At the r2SCAN meta-GGA level, Ta2Ru5As (100) (space group Pbam) (10.8 Å film) shows a mean NN distance of 2.559 Å, a height difference between the highest and lowest nuclei in the film of 9.657 Å and a closest atom–atom distance of 2.487 Å. At the GGA-PBEsol level, Ca2Rh2Sb (100) (space group C2/c) (4.8 Å film) shows a mean NN distance of 2.647 Å, a height difference between the highest and lowest nuclei in the film of 2.843 Å and a closest atom–atom distance of 2.550 Å. At the r2SCAN meta-GGA level, V2In (100) (space group I4/mmm) (7.9 Å film) shows a mean NN distance of 2.542 Å, a height difference between the highest and lowest nuclei in the film of 6.495 Å and a closest atom–atom distance of 2.366 Å. At the r2SCAN meta-GGA level, MgLaPd2Zn (100) (space group I-4m2) (6.0 Å film) shows a mean NN distance of 2.686 Å, a height difference between the highest and lowest nuclei in the film of 4.162 Å and a closest atom–atom distance of 2.552 Å. At the r2SCAN meta-GGA level, potassium trichloride (001) (space group P-1) (7.6 Å film) shows a mean NN distance of 2.475 Å, a height difference between the highest and lowest nuclei in the film of 6.785 Å and a closest atom–atom distance of 2.117 Å. At the r2SCAN meta-GGA level, Nb8Sn (110) (space group I4/mmm) (13.9 Å film) shows a mean NN distance of 2.798 Å, a height difference between the highest and lowest nuclei in the film of 11.82 Å and a closest atom–atom distance of 2.735 Å. According to HSE06 hybrid DFT, PbCd4Te5 (100) (space group Imm2) (4.6 Å film) has a mean NN distance of 2.789 Å, a height difference between the highest and lowest nuclei in the film of 3.240 Å and a closest atom–atom distance of 2.756 Å. According to r2SCAN meta-GGA, the (11-20) surface of MgZr2N (space group R3m) (9.8 Å film) has a mean NN distance of 2.391 Å, a height difference between the highest and lowest nuclei in the film of 8.189 Å and a closest atom–atom distance of 2.069 Å. At the r2SCAN meta-GGA level, CrB-type vanadium monoboride (100) (6.0 Å film) shows a mean NN distance of 1.948 Å, a height difference between the highest and lowest nuclei in the film of 4.488 Å and a closest atom–atom distance of 1.710 Å. At the HSE06 hybrid DFT level, double perovskite La2NiTiO6 (010) (11.1 Å film) shows a mean NN distance of 2.018 Å, a height difference between the highest and lowest nuclei in the film of 10.30 Å and a closest atom–atom distance of 1.813 Å. At the r2SCAN meta-GGA level, Ba3O (110) (space group Cmme) (9.0 Å film) shows a mean NN distance of 2.842 Å, a height difference between the highest and lowest nuclei in the film of 8.233 Å and a closest atom–atom distance of 2.250 Å. At the GGA-PBEsol level, a slab model of the (110) surface of Zr3AlN (about 10 Å thick, with In for the outermost Al) shows a mean NN distance of 2.317 Å, a distance between the outermost atomic planes of 8.530 Å and a distance from a substituent to the closest unsubstituted atom of the slab of 2.990 Å. According to HSE06 hybrid DFT, the (110) surface of Sn2OFBr (space group Cmme) (7.7 Å film) has a mean NN distance of 2.280 Å, a height difference between the highest and lowest nuclei in the film of 5.930 Å and a closest atom–atom distance of 2.045 Å. At the r2SCAN meta-GGA level, YRu4Sn6 (001) (space group I-42m) (9.8 Å film) shows a mean NN distance of 2.668 Å, a height difference between the highest and lowest nuclei in the film of 8.909 Å and a closest atom–atom distance of 2.586 Å. At the r2SCAN meta-GGA level, CaRhGa3 (100) (space group I4mm) (8.4 Å film) shows a mean NN distance of 2.574 Å, a height difference between the highest and lowest nuclei in the film of 7.284 Å and a closest atom–atom distance of 2.360 Å. At the r2SCAN meta-GGA level, RhZn2Ga (0001) (space group P6_3/mmc) (7.9 Å film) shows a mean NN distance of 2.490 Å, a height difference between the highest and lowest nuclei in the film of 6.282 Å and a closest atom–atom distance of 2.439 Å.